First-principles data

When GeSi$_{11}$ in P$\bar{4}$m2 is calculated with revPBE (remark: doubtful), the mean electron effective mass is 0.27 m_e.
When VAg3 in Pm-3m (+1% uniaxial strain along [111]) is calculated with LDA, the net magnetic moment is 0.84 μB/atom.
When LiMnOS in P3m1 is calculated with PBEsol, the volume is 11.0 Å³/atom.
When cubic rubidium lead bromide is calculated with PBEsol, the lowest optical phonon at the zone centre (negative if imaginary) is -33.45 cm⁻¹.
When Mg3ZnO4 in C2/m (C2/m order with 42% unlike pairs) is calculated with PBE, the lattice constant a is 10.01 Å, the lattice constant b is 3.022 Å, the lattice constant c is 5.228 Å, the density is 4.314 g/cm³ and the mean distance to the nearest neighbour is 2.126 Å.
When GeO$_{4}$Ti in Cmmm (+2% biaxial strain in the (100) plane) is calculated with B3LYP, the calculated band gap is 2.90 eV.
We ran PBEsol on GdTh in Pm$\bar{3}$m (remark: not the ground state) and found that its formation energy is 0.16 eV/atom.
We ran r²SCAN on PtNiAl3 in P3m1 and found that its density of states within about 0.2 eV of the Fermi level is 0.195 states/eV per atom.
When O$_{5}$TiW in I4mm (at 3 GPa) is calculated with PBE, the lattice constant a is 5.152 Å, the density is 4.275 g/cm³, the mean distance to the nearest neighbour is 1.844 Å and the mean distance from the Ti site to its 5 nearest neighbours is 1.885 Å.
We ran AM05 on N$_{2}$TiW$_{3}$ in Imm2 and found that its formation energy is -0.70 eV/atom.
We ran r²SCAN+D3(BJ) on N$_{11}$Na$_{3}$V$_{6}$ in P4bm (-3% uniaxial strain along [100]) and found that its calculated band gap is 1.10 eV.
When GeO$_{3}$Zr in Pm$\bar{3}$m is calculated with SevenNet-0 (machine-learned potential), the lowest optical phonon at the zone centre (negative if imaginary) is -290.9 cm⁻¹.